First-principles data

r²SCAN gives Tm6Ni3Zn2 intermetallic [Imm2, #44] (remark: 4f levels left out) a computed bandgap of 0.00 eV.

G0W0 with spin-orbit coupling gives OsSbSe [P21/c, #14] a computed bandgap of 1.36 eV.

r²SCAN+rVV10 predicts that the potassium barium iron sulfide KBa7Fe4S16 [Pm, #6] has a computed bandgap of 0.00 eV.

HSE gives Si2C [P42/ncm, #138] a computed bandgap of 1.69 eV.

r²SCAN gives the zinc gallium arsenide Zn2Ga7As9 [Imm2, #44] a computed bandgap of 0.00 eV.

HSE predicts that Ca6La5InGa18O6S36 [P1, #1] has a computed bandgap of 2.55 eV.

r²SCAN+rVV10 predicts that Dy2CF2 [P-3m1, #164] (remark: 4f levels left out) has a computed bandgap of 1.34 eV.

r²SCAN+rVV10 gives the cesium magnesium iodide Cs3MgI5 [I4/mcm, #140] a computed bandgap of 4.09 eV.